## Ni6OF11 (#8)
r²SCAN+U results
mean Bader basin volume (Ni): 8.7 Å³
mean Bader basin volume (O): 12.5 Å³
mean Bader basin volume (F): 12.3 Å³

## Hf7P4 (#12)
r²SCAN results
mean Bader basin volume (Hf): 15.8 Å³
mean Bader basin volume (P): 21.3 Å³

## Sc2S3 (#164)
r²SCAN+rVV10 results
mean Bader basin volume (Sc): 10.2 Å³
mean Bader basin volume (S): 29.1 Å³

## SrMg4Ir2 (#136)
r²SCAN results
mean Bader basin volume (Sr): 19.0 Å³
mean Bader basin volume (Mg): 7.5 Å³
mean Bader basin volume (Ir): 48.0 Å³

## C13H14F3NO3 (#4)
r²SCAN+rVV10 results
mean Bader basin volume (C): 8.7 Å³
mean Bader basin volume (H): 6.1 Å³
mean Bader basin volume (O): 16.9 Å³
mean Bader basin volume (N): 12.4 Å³
mean Bader basin volume (F): 14.8 Å³

## AgHg4F10 (C2/m)
r²SCAN results
mean Bader basin volume (Ag): 15.0 Å³
mean Bader basin volume (Hg): 17.2 Å³
mean Bader basin volume (F): 12.7 Å³

## CrNiRh2 (#123)
r²SCAN results
mean Bader basin volume (Cr): 9.7 Å³
mean Bader basin volume (Ni): 11.1 Å³
mean Bader basin volume (Rh): 15.3 Å³

## Am2O2(CO3) (#63)
r²SCAN results
mean Bader basin volume (Am): 17.7 Å³
mean Bader basin volume (C): 3.5 Å³
mean Bader basin volume (O): 13.6 Å³

## L21 HfMnRh2
r²SCAN results
mean Bader basin volume (Hf): 12.4 Å³
mean Bader basin volume (Mn): 11.5 Å³
mean Bader basin volume (Rh): 19.3 Å³

## Hf4MnIn (C2/c)
r²SCAN results
mean Bader basin volume (Hf): 19.5 Å³
mean Bader basin volume (Mn): 19.6 Å³
mean Bader basin volume (In): 28.7 Å³

## Sr3LaAu4 (#229)
r²SCAN results
mean Bader basin volume (Sr): 19.0 Å³
mean Bader basin volume (La): 23.8 Å³
mean Bader basin volume (Au): 34.1 Å³

## Sr6Au2In (#71)
r²SCAN results
mean Bader basin volume (Sr): 26.8 Å³
mean Bader basin volume (Au): 46.1 Å³
mean Bader basin volume (In): 67.8 Å³

## CsCaNpCl6 (P-31c)
r²SCAN+U results
mean Bader basin volume (Cs): 40.4 Å³
mean Bader basin volume (Ca): 13.2 Å³
mean Bader basin volume (Np): 21.6 Å³
mean Bader basin volume (Cl): 36.9 Å³

## TbAu3Al7 (#167)
r²SCAN results
mean Bader basin volume (Tb): 17.3 Å³
mean Bader basin volume (Au): 35.9 Å³
mean Bader basin volume (Al): 10.2 Å³

## SrIF (#129)
r²SCAN+rVV10 results
mean Bader basin volume (Sr): 17.9 Å³
mean Bader basin volume (I): 47.1 Å³
mean Bader basin volume (F): 14.1 Å³

## CaNbSi2O7 (C2)
r²SCAN results
mean Bader basin volume (Ca): 12.0 Å³
mean Bader basin volume (Nb): 10.8 Å³
mean Bader basin volume (Si): 2.8 Å³
mean Bader basin volume (O): 15.0 Å³